Simulation summary

Q: What does HSE06 on r2SCAN geometries give for an O atom (bonded to 1 Ga and 2 Zn; 2.95 Å from the defect) at an O vacancy holding one H (charge +1; as H on metal; the missing O was bonded to 3 In; nearest metals In at 2.1 Å, In at 2.1 Å, In at 2.2 Å, Zn at 2.9 Å and Ga at 3.4 Å) in a-InGaZnO₄ obtained at a quenching rate of 3 K ps⁻¹ (remark: such values missed their lab check; a learned potential made the glass)?
A: The quadrupole coupling C_Q of ¹⁷O is 4.99 MHz.